First-principles data

compound	case	method	remark	result
clean (001) face of TiSi2 in the C54 structure	Cl atom (bonded to Si) of intact adsorbed SiH3Cl, areal coverage of 0.64 per square nanometer	r2SCAN+rVV10	the thin slab distorts; the surface is metastable, as it has a lower form; at best metastable, as a reacted form is lower	internuclear distance of the chlorine-silicon bond 2.12 angstrom; perpendicular height above the outermost heavy atom of the adsorbate-free substrate 3.3 angstrom
a-HfO2 (6.7 OH/nm²)	Cl atom (bonded to Si; one of 2 alike) of intact adsorbed SiCl2, areal coverage of 0.84 per square nanometer	r2SCAN+rVV10	one small patch, and a learned potential made the glass; a bond of the surface opens	internuclear distance of the chlorine-silicon bond 2.12 angstrom; perpendicular height above the outermost heavy atom of the adsorbate-free substrate 1.6 angstrom
pristine NiSi(010) in the Pnma setting with b as the smallest lattice parameter	Cl atom (bonded to Si of the surface) of reacted NbCl5 (split into Cl3Nb (on Ni and Si), Cl (on Si) and Cl (on Ni and Si)), areal coverage of 0.89 per square nanometer	r2SCAN+rVV10	the thin slab distorts; the surface is metastable, as it has a lower form; other products may be lower	chlorine–silicon bond distance to the surface 2.09 angstrom; perpendicular height above the outermost heavy atom of the adsorbate-free substrate 2.1 angstrom
bare TiN(100)	Cl atom (bonded to Si) of intact adsorbed SiH3Cl, coverage 0.86 per nm²	r2SCAN+rVV10	at best metastable, as a reacted form is lower	internuclear distance of the chlorine-silicon bond 2.17 angstrom; perpendicular height above the outermost heavy atom of the adsorbate-free substrate 4.0 angstrom